Simulation summary

We ran r²SCAN on tetragonal BaIr<sub>3</sub>Sn<sub>4</sub> (P4/mmm) and found that its bulk elastic modulus is 113 GPa.
When EuH2B2O3 (P63cm) is calculated with r2SCAN+U, with Eu²⁺ and U = 5 eV, the r2SCAN+U energy of the lowest unoccupied 4f state is 11.9 eV and the top of the occupied 4f states (r2SCAN+U) is 1.4 eV.
We ran r2SCAN+rVV10 on LiSmSe2 (P-3m1) and found that its ΔH<sub>f</sub> is -1.89 eV per atom.
When trigonal Sc<sub>2</sub>CF<sub>2</sub> (P-3m1) is calculated with r2SCAN+rVV10, the net spin moment is 0.00 Bohr magnetons per atom.